Calculated properties

Formula & Symmetry & Method & N(E) within ~0.2 eV of E_F [states/eV per atom] \\
\hline
La₅NS₄ & R3̄m, #166 & r2SCAN & 0.435 \\